Simulation summary

## ZnGaInO4 (No. 10), Se-for-O substitution (SeO), with its cations ordered, on the O site with 1 Ga + 3 In neighbours at a mean 2.15 Å, net spin 1 μB at charge +3 and 0 μB at charge +2, in a metastable form at charge +2
HSE06 + one-dimensional multiphonon theory results
remark: it has rearranged away from the named sites; one charge is never the lowest (negative U); an unsure charge correction; one vibration describes it poorly; from an extrapolated curve; other routes probably dominate; such values missed their lab check badly, and real capture can be far faster
direct nonradiative multiphonon electron capture cross section at room temperature, initial charge state +3: 3.5e-15 cm²
direct nonradiative multiphonon electron capture cross section at T = 150 K, initial charge state +3: 2.1e-15 cm²
direct nonradiative multiphonon electron capture cross section at T = 450 K, initial charge state +3: 4.8e-15 cm²
direct multiphonon electron capture coefficient at room temperature for the defect in charge state +3: 8.2e-08 cm³/s
activation energy of the electron capture cross-section near 300 K, charge state +3: 0.02 eV

## amorphous SiO2 surface bearing 4.1 OH groups per nm², tetrakis(dimethylamido)zirconium adsorbed on a full inhibitor layer of (dimethylamino)trimethylsilane (bound by SiMe3(NMe2) + H* → SiC3H9* + C2H7N; 2.8 per nm²), 1.45 nm² cell
optB88-vdW//r2SCAN+rVV10 results
remark: not checked against measurements; one patch of a glass that a learned potential made; the slab has a lower form
adsorption energy of the intact molecule, negative when bound: -1.01 eV